DFT results

1. gas-phase reaction Ti(NMe2)2(OH)2 → Ti(NMe2)(OH)2 + NMe2: a collision-limit estimate on CCSD(T)//PBE0-D3(BJ) (remark: not checked against measurements) log10 of the upper limit to the high-pressure-limit rate constant (s⁻¹) at 200 °C -15.3, log10 of the upper limit to the high-pressure-limit rate constant (s⁻¹) at 300 °C -9.2, log10 of the upper limit to the high-pressure-limit rate constant (s⁻¹) at 400 °C -5.0
2. amorphous multicomponent oxide with In, Ga and Zn cations in a mole ratio of 1:1:4, O atom (bonded to 1 Ga and 2 Zn; to 1 Ga and 3 Zn without the defect; 3.51 Å from the defect) at an O vacancy holding one H (charge -1; as H on metal; the missing O was bonded to 4 Zn; nearest metals Zn at 1.5 Å, Zn at 1.7 Å, In at 2.1 Å, Zn at 2.7 Å and Zn at 3.3 Å): r2SCAN (remark: such values missed their lab check; a learned potential made the glass; it may ionize in a larger cell; metals trap two of the electrons, and in HSE06 such forms are almost never as stable as charge +1) ¹⁷O quadrupole coupling C_Q (eQV_zz/h) 3.87 MHz, ηQ 0.65
3. the aqueous cleavage of the Si-O bond of SiF3-OSi(OH)3 (a cluster model of SiO2) by HF with H3O⁺, 3 further explicit waters, etchant at 1 mol/L, its parts already together, associative path: B3LYP-D4/C-PCM (remark: this method missed its lab check) free energy rise between the two structures that determine the ωB97M-V barrier (25 °C) 29.7 kJ/mol
4. AlMe3 adsorbed on bare bixbyite Y2O3(111), coverage 0.52 per nm², intact: RPA@PBEsol//r2SCAN+rVV10 (remark: not checked against measurements; counts from the monomer, though the vapour can be largely dimers) Ead (negative values indicate attraction to the surface) -2.66 eV
5. amorphous SiO2 with 4.1 OH per nm², reaction O-H* + (O)2Zr(NMe2)2* → (O)3Zr(NMe2)* + HNMe2 (later ligand exchange; following O-H* + Zr(NMe2)4 → O-Zr(NMe2)3* + HNMe2 and then O-H* + O-Zr(NMe2)3* → (O)2Zr(NMe2)2* + HNMe2; the grafted Zr is bonded to two O of the surface), 1.45 nm² cell: RPBE//r2SCAN+rVV10 (remark: not checked against measurements; one patch of a glass that a learned potential made) reaction energy to separated products at the most favourable site found -0.36 eV
6. reaction Ru(EtCp)(dmpd)(g) + 14 O2(g) → Ru(s) + 14 CO2(g) + 10 H2(g), dmpd: 2,4-dimethylpentadienyl: ωB97M-V with measured sublimation enthalpies (remark: this method missed its lab check) ΔrH(298 K) -57.11 eV
7. c-elemental silicon, tantalum interstitial (Taᵢ), charge +1, spin 1, about C3v symmetry, nucleus: Si with 4 Si at 2.35 to 2.44 Å and 1 Ta at 2.75 Å, 2.75 Å from the atom with the most spin, mean of 3 alike: HSE06 (remark: the ground state is unsure; sensitive to the k-mesh; the isotropic part lacks core polarization) weakest principal silicon-29 hyperfine coupling 2.50 MHz, ²⁹Si A-tensor principal component of second-largest magnitude 3.15 MHz, largest-magnitude principal value of the ²⁹Si hyperfine tensor -19.4 MHz
8. zero-bias junction of w-AlN(0001) with Co-terminated CoSi₂(001) on both sides, t = 8 cation planes, CoSi₂ (C1, fluorite) strained to film, abrupt, single-domain: RPBE on r2SCAN+rVV10 geometries (remark: the same calculation in r2SCAN+rVV10 missed its lab check; an electrode reconstructed; includes any change in the interface's bonding) n-type SBH difference between polarization states (away from minus toward the electrode) 1.30 eV
9. gas-phase reaction Ru(tBu-amd)2(CO)2 + NH3 → Ru(NH2)(tBu-amd)(CO)2 + HtBu-amd, tBu-amd: N,N'-di-tert-butylacetamidinato: PBE0-D3(BJ) size of the imaginary frequency along the reaction coordinate at the transition state 802 cm-1, RTS(N-H) for bond breaking 1.247 Å, RTS(Ru-N) for bond breaking 3.206 Å, forming N-H bond length in the transition state 1.268 Å, forming Ru-N bond length in the transition state 2.114 Å
10. nickel disilicide (Fm-3m), platinum interstitial (Ptᵢ): PBEsol (remark: not checked against measurements; the real crystal may never be dilute in its defects) defect formation energy relative to the lowest-energy Pt site at the Ni-rich limit where a native defect becomes spontaneous 3.39 eV, defect formation energy relative to the lowest-energy Pt site at the Si-rich limit where a native defect becomes spontaneous 4.42 eV, defect formation energy relative to the lowest-energy Pt site, with chemical potentials halfway between their extremes 3.71 eV
11. polar Pca2₁ phase of ZrO₂ with 3.12 cat.% Sr and compensating vacancies on 1.56% of O sites, (001) film, +1% biaxial strain, one Zr₃₁SrO₆₃ SQS, lowest-barrier unconstrained switching path found, 32 f.u.: LDA (remark: not checked against measurements) polarization switching barrier 34.6 meV per formula unit
12. isolated system of two neutral titanium atoms, most stable electronic state found, E = 0 for the dissociated atoms: scalar-relativistic Hartree-Fock (remark: not checked against measurements) pair interaction energy at an interatomic distance of 1.1 Å 47.78 eV, pair interaction energy at an interatomic distance of 1.2 Å 31.95 eV, pair interaction energy at an interatomic distance of 1.3 Å 21.34 eV, pair interaction energy at an interatomic distance of 1.4 Å 14.61 eV, pair interaction energy at an interatomic distance of 1.5 Å 10.58 eV, pair interaction energy at an interatomic distance of 1.6 Å 8.033 eV
13. 2H-aluminium nitride, nitrogen-on-aluminum antisite (N_Al), total magnetic moment 2 μB for q = -2 and 1 μB for q = -3, metastable configuration at q = -3: DD-r2SCAN (3−/2−) CTL above the VBM 4.67 eV, (3−/2−) CTL below the CBM 1.98 eV
14. 2H-MoS2 (P63/mmc) with V on 12.5% of the Mo sites (2.3×10²¹ cm⁻³), bulk layered crystal, periodic array of neutral dopants, at the undoped r2SCAN+rVV10 lattice, no spin-orbit coupling: r2SCAN on r2SCAN+rVV10 geometries (remark: the same calculation in HSE06 missed its lab check) calculated energy gap change due to doping, between the band edges of host character -0.140 eV
15. SnNaS₂ (R-3m), r2SCAN-relaxed structure: HSE06 + Boltzmann transport with a constant mean free path (remark: not checked against measurements; the lattice has imaginary phonons at 295 K in one or more functionals) orbital MR (B ⊥ I, Bλ = 100 T nm, three-axis average) 0.30 %, orbital MR (B ⊥ I, Bλ = 1000 T nm, three-axis average) 19 %, orbital LMR at B × MFP = 100 T nm (mean of three axes) 0.23 %, orbital LMR at B × MFP = 1000 T nm (mean of three axes) 12 %
16. intermediate of the gas-phase reaction Hf(N(CH3)2)3Cp + SiH(NH2)3 → HfH(N(CH3)2)2Cp + Si(NH2)3(N(CH3)2), singlet, with both the old and the new bonds; second reactant: a molecular model of a hydride on nitride; surface modeled: silicon nitride: ωB97X-D3(BJ) Si–N distance (bond formed in the reaction) 1.83 Å, Mayer bond order (MBO) of the Si–N bond created during the reaction 0.85
17. the reaction C2H6* → 2 CH3* on Al-terminated Al3Ta(110): harmonic transition-state theory on r2SCAN+rVV10//rev-vdW-DF2 (remark: the same calculation in rev-vdW-DF2 missed its lab check on barriers) log10 k_fwd (s⁻¹) at 200 °C -16.3, log10 k_fwd (s⁻¹) at 300 °C -11.4, log10 k_fwd (s⁻¹) at 400 °C -8.0, log10 kb (s⁻¹ per site, unit coverages) at 300 °C -10.6, log₁₀ of the surface reaction probability per collision from the gas phase at 300 °C -23.6
18. am-Ga₂O₃, Ga atom (bonded to 5 O; 2.31 Å from the defect) at interstitial H (charge +1; as a hydroxyl; nearest metals Ga at 2.3 Å, Ga at 2.4 Å, Ga at 2.4 Å, Ga at 2.8 Å and Ga at 3.0 Å): r2SCAN (remark: not checked against measurements; a learned potential made the glass; without the cell's charged background, about 0.2 eV higher per unit of positive charge; with the core hole its sign may differ) initial-state chemical shift of the Ga 1s binding energy from its mean in the defect-free film 0.10 eV, initial-state Ga 1s core-level shift (CLS) from the same atom's binding energy in the pristine structure 0.45 eV
19. gas-phase dissociative electron attachment e⁻ + ZnMe(vinyl) → ZnMe⁻ + C2H3: PBE0-D3(BJ)//ωB97X-D3(BJ) (remark: not checked against measurements) thermochemical threshold at 0 K 2.59 eV
20. gas-phase dissociative electron attachment e⁻ + nOctSH → CH3CH2CH2CH2CH2CH2CH2 + CH2SH⁻, parent molecule: 1-octanethiol: r2SCAN-D4//ωB97X-D3(BJ) (remark: not checked against measurements) thermochemical threshold at 0 K 2.72 eV
21. Sr₅Ti₄O₁₃ in the Ruddlesden-Popper structure, (001) film clamped to the lattice of SrVO3, space group Ccce, the ideal Ruddlesden-Popper cell's axes a ≤ b: r2SCAN+rVV10 (remark: not checked against measurements) a-axis lattice constant 3.818 Å, b-axis length 3.818 Å, unit cell parameter c 36.420 Å, volume per formula unit 265.49 Å^3, mean interoctahedral B–X–B bond angle 172.5 °
22. first transition state in the aqueous cleavage of the Si-N bond of SiH(NH2)2-NHSiH3 (a cluster model of hydrogen-rich nitride or polysilazane) by F⁻, 3 further explicit waters, etchant at 1 mol/L, associative path; at this point: Si-F forms: B3LYP-D4/C-PCM d(Si–N) for the bond to the leaving group 1.735 Å, absolute value of the imaginary frequency 124 cm-1, forming Si–F bond distance 2.401 Å, bond angle between the attacking and departing groups 80 °
23. the gas-phase dissociative ionization e⁻ + SiF2(OH)2 → SiF(OH)2 + F⁺ + 2 e⁻: B2GP-PLYP-D3(BJ)//ωB97X-D3(BJ) (remark: not checked against measurements) thermochemical threshold at 0 K 24.35 eV
24. gas-phase electron-impact dissociative ionization e + CoCl(CO)₂ → Co(CO)₂⁺ + Cl + 2e: PBE0-D3(BJ)//ωB97X-D3(BJ) (remark: not checked against measurements) thermochemical threshold at 0 K 10.77 eV
25. gas-phase reaction AlHMe2 + NH3 → AlHMe(NH2) + CH4: r2SCAN-D4//PBE0-D3(BJ) (remark: not checked against measurements; the barrier from the reactants' complex may be much higher) one-step activation enthalpy at 298 K relative to the separated reactants -4.5 kJ/mol
26. near-surface H out-diffusion in Cu(100), 1.7 H atoms per nm², from the lowest-energy site 2.15–4.3 Å below the surface to the lowest-energy site up to 2.15 Å below it, without tunneling: RPBE + harmonic transition-state theory on rescaled rev-vdW-DF2 geometries and vibrations base-10 logarithm of the rate constant in s⁻¹ at 200 °C 8.3, base-10 logarithm of the rate constant in s⁻¹ at 300 °C 9.1, base-10 logarithm of the rate constant in s⁻¹ at 400 °C 9.7
27. Li4Sr3Sb4 (Immm), r2SCAN structure, axes a < b < c: HSE06 (remark: without dispersion, so weakly bound layers or chains may lie too far apart; its Fermi surface is small, so slight doping could change this greatly) areal ballistic conductance for transport normal to the (111) plane 0.0221 ×10¹⁵ S/m²
28. isolated MgO(210) slab of 16 cation planes built from the B1 (Fm-3m) phase, 2 by 1 cell, each surface having taken up 2 H₂O for every 39 Å²: one-shot HSE06 on r2SCAN+rVV10 orbitals and geometries (remark: not checked against measurements; sensitive to the arrangement of H) IP − IP_bare (each from the bulk valence band edge and averaged over both faces) -0.52 eV
29. indium gallium zinc oxide (P2/m), fluorine interstitial complexed with a fluorine interstitial (Fᵢ–Fᵢ), Ga and Zn ordered in rows, charge 0, on the O site with 2 Ga at 1.89 to 1.90 Å and 2 Zn at 1.99 to 2.34 Å, atom: O with 1 O at 1.47 Å, 1 Ga at 1.94 Å and 1 Zn at 1.95 Å, part of the defect: PBEsol ΔSCF on r2SCAN geometries (remark: such values missed their lab check; less sure, as charge may have moved towards the hole) O 1s core-level shift with respect to the site-averaged pristine bulk value 1.87 eV
30. hydroxylated m-ZrO₂(-111), bridging OH coverage 4.5 nm⁻², tricarbonyl(trimethylenemethane)ruthenium adsorbed on a full inhibitor layer of butanal (bound by butanal + H* → C4H9O*; 3.0 per nm²), A = 1.33 nm² per cell: transition-state theory on optB88-vdW//r2SCAN+rVV10 (remark: not checked against measurements; with estimated vibrations) Arrhenius Ea for molecular desorption at 250 °C 0.64 eV, log10(k_des/s⁻¹) for molecular desorption at 150 °C 9.9, log10(k_des/s⁻¹) for molecular desorption at 250 °C 11.4, log10(k_des/s⁻¹) for molecular desorption at 350 °C 12.4
31. the gas-phase dissociative ionization e⁻ + TiEtCl3 → TiCl3⁺ + C2H5 + 2 e⁻: PBE0-D3(BJ)//ωB97X-D3(BJ) (remark: not checked against measurements) thermochemical threshold at 0 K 11.01 eV
32. In₄IrCa (Pmma), r²SCAN geometry, b < c < a setting: r2SCAN with spin–orbit coupling + Boltzmann transport with a constant mean free path (remark: the same calculation in r2SCAN missed its lab check) nH(295 K) from the magnitude of the mean Hall coefficient 1.07 ×10²² cm⁻³, Hall mobility per nanometre of carrier mean free path (T = 295 K) 1.85 cm²/(V s)